{"formula": "orthorhombic LiSbO₃", "sg": "Pnna", "xc": "HSE06", "calculated least direct gap [eV]": 4.28}